{"formula": "(101) face of α-cristobalite (SiO₂) bearing 4.9 single silanols (≡Si–OH) per square nanometre", "case": "reaction Zn-O-H* + AlMe3 → Zn-O-AlMe2* + CH4 (next cycle's ligand exchange; following O-H* + ZnMe2 → O-ZnMe* + CH4 and then O-ZnMe* + H2O → O-Zn(OH)* + CH4; the grafted Zn is bonded to one O and one OH of the surface), 1.63 nm² cell", "xc": "r2SCAN+rVV10", "remark": "not checked against measurements", "initial-state adsorption energy ΔE_ads (negative if energetically favourable) [eV]": -1.89, "overall reaction energy ΔE (isolated reactants → isolated products) [eV]": -2.16, "net energy change for adsorption plus surface reaction, starting from separated reactants and excluding product desorption [eV]": -2.07}
{"formula": "Mo", "sg": "Im-3m", "case": "cleavage through a sheet of Mg on Mo sites in the (100) plane, 2.52 Mg per nm² or 1 per 4 primitive cells of the plane, neutral cell, cut between atomic planes 1.58 Å apart", "xc": "RPBE on rescaled r2SCAN geometries", "remark": "not checked against measurements; may be of another magnetic state", "W_sep(with Mg) − W_sep(pure) per Mg atom for rigid cleavage [eV]": -2.12, "maximum traction under rigid separation (estimated at the r2SCAN peak-traction opening) [GPa]": 33.1, "relative change in maximum cleavage stress with respect to the pristine crystal, estimated at the separation where the r²SCAN traction peaks [%]": -10.9}
{"formula": "Ge–H bond oxidation in Ge(GeH₃)₃-H (germanium cluster model) by aqueous H₂SO₅", "case": "3 further explicit waters, etchant at 1 mol/L, its parts already together, one-step oxidation", "xc": "ωB97M-V/SMD//B3LYP-D4", "remark": "this method missed its lab check; B3LYP-D4 and ωB97M-V disagree, so the saddle may be misplaced; probably too high, as this functional overestimates saddles with a long O-O bond; ωB97M-V's barriers for Ge and SiGe are far above those from measured etch rates", "Gibbs free energy barrier at 25 °C (largest rise from the reactants or any preceding minimum) [kJ mol⁻¹]": 114.9, "log10 of the pseudo-first-order Eyring rate constant per bond in s⁻¹ at 25 °C and 1 mol/L preassociated etchant": -7.3}
{"formula": "CaMgSi₂O₆ glass", "case": "one N2 molecule, at one cell's bottleneck, in a ring of 2 Ca, 1 Mg, 3 Si and 6 O atoms, centred 1.46 Å from the nearest atom of the undisturbed glass, closest contact N to O 2.38 Å", "xc": "transition-state theory on r2SCAN+rVV10", "remark": "not checked against measurements; a learned potential made the glass; bonds of the glass change; a lower path may be missing; uncertain by an order of magnitude or more; a real film may be far more permeable", "log10 of that cell's dilute-gas permeability in mol/(m s Pa) at 25 °C": -65.6, "log10 of that cell's dilute-gas permeability in mol/(m s Pa) at 200 °C": -47.1, "log10 of that cell's dilute-gas permeability in mol/(m s Pa) at 400 °C": -37.7, "log10 of that cell's dilute-gas permeability in mol/(m s Pa) at 900 °C": -28.0}